Computed values

At the DFT-r2SCAN level, trigonal CaAl12Si4O27 in P-3, no. 147 (evaluated at temperature T = 300 K) shows a lattice thermal conductivity within one 100 nm grain (a) of 6.4 W/(m K), a lattice thermal conductivity within one 100 nm grain (b) of 6.4 W/(m K) and a lattice thermal conductivity within one 100 nm grain (c) of 6.2 W/(m K).
At the r²SCAN+U level, monoclinic MnGaIrO6 in C2/c, no. 15 (evaluated at temperature T = 600 K) shows a lattice thermal conductivity within one 100 nm grain (a) of 3.6 W/(m K), a lattice thermal conductivity within one 100 nm grain (b) of 3.9 W/(m K) and a lattice thermal conductivity within one 100 nm grain (c) of 2.9 W/(m K).
At the r²SCAN+rVV10 level, BaCaTe4 in P4/nbm (at 300 K) shows a lattice thermal conductivity within one 100 nm grain (a) of 1.2 W/(m K), a lattice thermal conductivity within one 100 nm grain (b) of 1.2 W/(m K) and a lattice thermal conductivity within one 100 nm grain (c) of 0.85 W/(m K).
At the r²SCAN+U level, Sr4FeRuO8 in Cmmm (at 300 K) shows a lattice thermal conductivity within one 100 nm grain (a) of 3.2 W/(m K), a lattice thermal conductivity within one 100 nm grain (b) of 2.7 W/(m K) and a lattice thermal conductivity within one 100 nm grain (c) of 3.1 W/(m K).
At the DFT-r2SCAN level, orthorhombic AgRhGeS4 in Imma, no. 74 (evaluated at temperature T = 300 K) shows a lattice thermal conductivity within one 100 nm grain (a) of 2.8 W/(m K), a lattice thermal conductivity within one 100 nm grain (b) of 3.2 W/(m K) and a lattice thermal conductivity within one 100 nm grain (c) of 2.6 W/(m K).
At the DFT-r2SCAN level, LiMoO2(PO4) in P21/c (at 300 K) shows a lattice thermal conductivity within one 100 nm grain (a) of 1.7 W/(m K), a lattice thermal conductivity within one 100 nm grain (b) of 1.0 W/(m K) and a lattice thermal conductivity within one 100 nm grain (c) of 1.3 W/(m K).
According to DFT-r2SCAN, monoclinic PbTi2O6 in C2/m, no. 12 (evaluated at temperature T = 300 K) has a lattice thermal conductivity within one 100 nm grain (a) of 3.1 W/(m K), a lattice thermal conductivity within one 100 nm grain (b) of 5.7 W/(m K) and a lattice thermal conductivity within one 100 nm grain (c) of 3.4 W/(m K).
At the DFT-r2SCAN level, orthorhombic MgZnZrO4 in Imma, no. 74 (evaluated at temperature T = 600 K) shows a lattice thermal conductivity within one 100 nm grain (a) of 3.4 W/(m K), a lattice thermal conductivity within one 100 nm grain (b) of 4.2 W/(m K) and a lattice thermal conductivity within one 100 nm grain (c) of 2.9 W/(m K).
According to DFT-r2SCAN, rhombohedral KPrO2 in R-3m, no. 166 (evaluated at temperature T = 300 K) has a lattice thermal conductivity within one 100 nm grain (a) of 5.5 W/(m K), a lattice thermal conductivity within one 100 nm grain (b) of 5.5 W/(m K) and a lattice thermal conductivity within one 100 nm grain (c) of 1.9 W/(m K).
According to DFT-r2SCAN, rhombohedral scandium(III) fluoride in R-3c, no. 167 (evaluated at temperature T = 300 K) has a lattice thermal conductivity within one 100 nm grain (a) of 3.8 W/(m K), a lattice thermal conductivity within one 100 nm grain (b) of 3.8 W/(m K) and a lattice thermal conductivity within one 100 nm grain (c) of 4.2 W/(m K).
At the DFT-r2SCAN level, tetragonal ZnAu2O4 in I41/amd, no. 141 (evaluated at temperature T = 300 K) shows a lattice thermal conductivity within one 100 nm grain (a) of 9.4 W/(m K), a lattice thermal conductivity within one 100 nm grain (b) of 9.4 W/(m K) and a lattice thermal conductivity within one 100 nm grain (c) of 1.2 W/(m K).
At the DFT-r2SCAN level, MgIrTaO6 in P42nm (at 600 K) shows a lattice thermal conductivity within one 100 nm grain (a) of 3.4 W/(m K), a lattice thermal conductivity within one 100 nm grain (b) of 3.4 W/(m K) and a lattice thermal conductivity within one 100 nm grain (c) of 3.0 W/(m K).
According to r²SCAN+U, trigonal GaAlVF6 in P312, no. 149 (evaluated at temperature T = 300 K) has a lattice thermal conductivity within one 100 nm grain (a) of 1.7 W/(m K), a lattice thermal conductivity within one 100 nm grain (b) of 1.7 W/(m K) and a lattice thermal conductivity within one 100 nm grain (c) of 0.57 W/(m K).
According to r²SCAN+rVV10, orthorhombic Cs4Au2BiSb in Amm2, no. 38 (evaluated at temperature T = 300 K) has a lattice thermal conductivity within one 100 nm grain (a) of 0.30 W/(m K), a lattice thermal conductivity within one 100 nm grain (b) of 0.44 W/(m K) and a lattice thermal conductivity within one 100 nm grain (c) of 0.28 W/(m K).
At the DFT-r2SCAN level, tetragonal BaCa2Ti2H14 in I4/mmm, no. 139 (evaluated at temperature T = 600 K) shows a lattice thermal conductivity within one 100 nm grain (a) of 2.8 W/(m K), a lattice thermal conductivity within one 100 nm grain (b) of 2.8 W/(m K) and a lattice thermal conductivity within one 100 nm grain (c) of 2.9 W/(m K).
At the DFT-r2SCAN level, tetragonal AgGaAl4S8 in P-42m, no. 111 (evaluated at temperature T = 600 K) shows a lattice thermal conductivity within one 100 nm grain (a) of 2.0 W/(m K), a lattice thermal conductivity within one 100 nm grain (b) of 2.0 W/(m K) and a lattice thermal conductivity within one 100 nm grain (c) of 0.34 W/(m K).